Computed values

According to LAK, Ca6PAs3 (#166) has a me* of 0.65 m₀.

According to DFT (PBEsol), a sheet of SnO2 has an IP of 8.40 eV.